Computed values

PBEsol gives the (1 0 0) facet of tetragonal TiSiSb (P4/nmm, no. 129) (5.4 Å film) a D(E) averaged from about 0.2 eV below to about 0.2 eV above EF of 0.842 states/eV per atom. SOGGA predicts that monoclinic Nb4Pt (C2/m, no. 12) has a D(E) averaged from about 0.2 eV below to about 0.2 eV above EF of 0.837 states/eV per atom. r²SCAN predicts that the (110) surface of BaCa4Zn (P4/mmm) (5.4 Å film) (remark: doubtful) has a D(E) averaged from about 0.2 eV below to about 0.2 eV above EF of 1.189 states/eV per atom. r²SCAN gives the (11-20) surface of Ba2Pd6CuP (R-3m) (10.2 Å film) a D(E) averaged from about 0.2 eV below to about 0.2 eV above EF of 0.396 states/eV per atom. PBEsol predicts that orthorhombic Pb2CdSe2Te (Immm, no. 71) has a D(E) averaged from about 0.2 eV below to about 0.2 eV above EF of 0.071 states/eV per atom, a Voigt–Reuss–Hill shear modulus of 22.00 GPa, a VRH-averaged elastic modulus E of 58.15 GPa, a Hill-averaged Poisson ratio of 0.321, a longitudinal wave velocity of the polycrystalline aggregate of 3.217 km/s and a transverse elastic wave velocity in the polycrystal of 1.650 km/s. PBEsol predicts that hexagonal Sc4SnBiN2 (P-6m2, no. 187) has a D(E) averaged from about 0.2 eV below to about 0.2 eV above EF of 0.445 states/eV per atom, a Voigt–Reuss–Hill shear modulus of 67.33 GPa, a VRH-averaged elastic modulus E of 168.3 GPa, a C11 of 214.2 GPa, a C12 of 78.18 GPa and a C13 of 54.59 GPa. GAM gives a film with its surfaces parallel to the (0001) planes of Au2In3 (about 13 Å thick) a D(E) averaged from about 0.2 eV below to about 0.2 eV above EF of 0.407 states/eV per atom. LDA predicts that the (1 0 0) facet of tetragonal LaSnSe (I4/mmm, no. 139) (4.2 Å film) has a D(E) averaged from about 0.2 eV below to about 0.2 eV above EF of 0.771 states/eV per atom. HSE12s predicts that monoclinic Y2FeC2 (C2/m, no. 12) has a D(E) averaged from about 0.2 eV below to about 0.2 eV above EF of 0.328 states/eV per atom, a spin polarisation in the vicinity of the Fermi level of -29.80 % and a largest atomic spin magnetic moment of 2.481 μ_B. r²SCAN predicts that the (1 1 0) facet of monoclinic Ag2Cu3Al (P2/m, no. 10) (9.4 Å film) has a D(E) averaged from about 0.2 eV below to about 0.2 eV above EF of 0.321 states/eV per atom. HSE06 predicts that tetragonal CaCo2Si2N (I4/mmm, no. 139) has a D(E) averaged from about 0.2 eV below to about 0.2 eV above EF of 0.455 states/eV per atom. HSE06 predicts that the (1 1 0) facet of tetragonal Co2Pd2Ni (I4mm, no. 107) (5.5 Å film) has a D(E) averaged from about 0.2 eV below to about 0.2 eV above EF of 0.233 states/eV per atom, a spin polarisation in the vicinity of the Fermi level of 6.39 % and a largest atomic spin magnetic moment of 2.327 μ_B. optB86b-vdW gives the (1 0 0) facet of tetragonal SrAu2Zn2 (I4/mmm, no. 139) (4.2 Å film) a D(E) averaged from about 0.2 eV below to about 0.2 eV above EF of 0.417 states/eV per atom. r2SCAN+SOC predicts that the (0 1 0) facet of orthorhombic Sc6Au5Ag (Cmmm, no. 65) (21.5 Å film) has a D(E) averaged from about 0.2 eV below to about 0.2 eV above EF of 0.735 states/eV per atom. PBEsol predicts that the (0 1 0) facet of monoclinic IrIn (C2/m, no. 12) (6.7 Å film) has a D(E) averaged from about 0.2 eV below to about 0.2 eV above EF of 0.779 states/eV per atom. PBEsol predicts that rhombohedral BaZn2Al (R3m, no. 160) has a D(E) averaged from about 0.2 eV below to about 0.2 eV above EF of 0.747 states/eV per atom and an average band velocity magnitude at EF of 3.838 10⁵ m/s. PBEsol predicts that HfTiNbN3 (P3m1) has a D(E) averaged from about 0.2 eV below to about 0.2 eV above EF of 0.379 states/eV per atom, a Voigt–Reuss–Hill shear modulus of 173.8 GPa, a VRH-averaged elastic modulus E of 436.4 GPa, a C11 of 509.3 GPa, a C12 of 157.1 GPa and a C13 of 218.5 GPa. r²SCAN predicts that the (110) surface of Y5Bi4S (I4/m) (20.4 Å film) has a D(E) averaged from about 0.2 eV below to about 0.2 eV above EF of 0.285 states/eV per atom. PBEsol predicts that the (110) surface of WMo9 (P4/mmm) (4.4 Å film) (remark: doubtful) has a D(E) averaged from about 0.2 eV below to about 0.2 eV above EF of 0.869 states/eV per atom. r2SCAN+rVV10 gives a free-standing 2D crystal of monoclinic PtVMoSe6 (Cm, no. 8) (1 layer) a D(E) averaged from about 0.2 eV below to about 0.2 eV above EF of 0.414 states/eV per atom. r²SCAN predicts that monoclinic CsAgBiCl6 (C2, no. 5) (remark: doubtful: the average over energy may be far from the value at the Fermi level itself, and can even change the other way) has a D(E) averaged from about 0.2 eV below to about 0.2 eV above EF of 0.605 states/eV per atom. r²SCAN predicts that the (10-10) facet of hexagonal YbCdSn (P-62m, no. 189) (6.5 Å film) (remark: doubtful) has a D(E) averaged from about 0.2 eV below to about 0.2 eV above EF of 2.391 states/eV per atom. LDA predicts that orthorhombic TiSe (Pnma, no. 62) has a D(E) averaged from about 0.2 eV below to about 0.2 eV above EF of 0.588 states/eV per atom. r²SCAN gives the (1 0 0) facet of tetragonal LaPtInGa2 (P4/nmm, no. 129) (4.4 Å film) a D(E) averaged from about 0.2 eV below to about 0.2 eV above EF of 0.406 states/eV per atom. PBEsol gives a (110) film of FePd2Zn (about 8 Å thick, with Ga for the outermost Zn) (remark: doubtful) a D(E) averaged from about 0.2 eV below to about 0.2 eV above EF of 0.658 states/eV per atom and a spin polarisation in the vicinity of the Fermi level of -60.18 %. r²SCAN predicts that the (1 0 0) facet of tetragonal LaPtGa3 (I4mm, no. 107) (8.7 Å film) has a D(E) averaged from about 0.2 eV below to about 0.2 eV above EF of 0.551 states/eV per atom. HSE06 predicts that the (10-11) surface of AgCu8 (R-3) (15.1 Å film) has a D(E) averaged from about 0.2 eV below to about 0.2 eV above EF of 0.224 states/eV per atom. r²SCAN gives a film with its surfaces parallel to the (10-10) planes of Ni6Zn2Ge (about 12 Å thick (on the ordered crystal's own axes), with Pt for the outermost Ni) a D(E) averaged from about 0.2 eV below to about 0.2 eV above EF of 0.731 states/eV per atom. BLYP gives the (1 0 0) facet of monoclinic RuCo2Ni3Al6 (P2/m, no. 10) (18.1 Å film) a D(E) averaged from about 0.2 eV below to about 0.2 eV above EF of 0.481 states/eV per atom, a spin polarisation in the vicinity of the Fermi level of 3.69 % and a largest atomic spin magnetic moment of 0.221 μ_B. PBEsol gives the (1 0 0) facet of tetragonal TiNi4Cu3 (I4/mmm, no. 139) (7.3 Å film) a D(E) averaged from about 0.2 eV below to about 0.2 eV above EF of 0.588 states/eV per atom. rVV10 gives 1T-TaTe2 (P-3m1) a D(E) averaged from about 0.2 eV below to about 0.2 eV above EF of 0.647 states/eV per atom and an average band velocity magnitude at EF of 4.759 10⁵ m/s. PBEsol gives the (1 1 0) facet of tetragonal CoNi2Zn (P4/mmm, no. 123) (3.6 Å film) a D(E) averaged from about 0.2 eV below to about 0.2 eV above EF of 0.877 states/eV per atom, a spin polarisation in the vicinity of the Fermi level of -64.20 % and a largest atomic spin magnetic moment of 1.849 μ_B.